First-principles data

Calculations on the gas-phase reaction ZnEt2(AsH3) → ZnEt2 + AsH3 with ωB97M(2)//PBE0-D3(BJ) (remark: not checked against measurements; a ligand is only loosely held) yield a BDE_298 of 9.8 kJ mol⁻¹.